Simulation summary

| Compound | System | Theory | Bond distance of the new Y-O bond in the product state [Å] |
|---|---|---|---|
| hydroxylated bixbyite Y2O3(111), with 3.1 bridging OH per nm² | reaction OH* + CF3COOH → O2CCF3* + H2O (surface group's replacement), 1.94 nm² cell | r2SCAN+rVV10 | 2.40 |